Simulation summary

K2LaYTe4 [P2/m] by LDA -> ΔH_f -1.44 eV/atom
NiAgIn4 intermetallic [P4/mmm] by r²SCAN -> ΔH_f -0.12 eV/atom
Cd2InN (cadmium indium nitride) [R-3m] by r2SCAN+SOC -> ΔH_f 0.34 eV/atom
LiYCl4 (lithium yttrium chloride) [C2/m] by rVV10 -> ΔH_f -2.33 eV/atom
Bi2TeS [R3m] by HSE -> ΔH_f 0.00 eV/atom
NbSn3S8 [P-3m1] by r2SCAN+SOC (remark: doubtful: it includes the strain energy of another functional's geometry) -> ΔH_f -0.62 eV/atom
Sc2GaN3 (scandium gallium nitride) [Pmmm] by PET-OMat-S (machine-learned potential) -> ΔH_f -1.28 eV/atom
Nb10PbSi (niobium lead silicide) [C2/m] by r²SCAN -> ΔH_f -0.06 eV/atom
In3PSb2 [I-4m2] by vdW-DF-cx (remark: doubtful: it includes the strain energy of another functional's geometry) -> ΔH_f -0.07 eV/atom
InLiNa2Br4Cl2 [P1] by vdW-DF-cx (remark: doubtful: it includes the strain energy of another functional's geometry) -> ΔH_f -1.56 eV/atom
Pb3O4 (lead oxide) [P21/c] by optB86b-vdW (remark: doubtful: it includes the strain energy of another functional's geometry) -> ΔH_f -1.13 eV/atom; vs observed: Pb3O4 (tetragonal, P42/mbc): formation enthalpy = -734.7 kJ/mol, or -1.088 eV/atom (298 K)
HfPtAgCu [I-4m2] by HSE (remark: doubtful: it includes the strain energy of another functional's geometry) -> ΔH_f -0.44 eV/atom